First-principles data

hydroxylated monoclinic HfO2(-111), with 2.3 terminal OH and 2.3 bridging OH per nm², surface Hf atom (bonded to 7 O and H; 2.0 Å below the adsorbate-free surface's top heavy atom) beside intact adsorbed SiH3(NMe2), coverage 0.76 per nm² by PBEsol ΔSCF on r2SCAN+rVV10 geometries (remark: its lab check passed, but had no case like this; its calibration, in a metal, may not carry over; less sure for a transition metal in a compound) -> EB(Hf 4f7/2) (adsorbate-free surface E_vac = 0, calibrated to one experimental line) 21.06 eV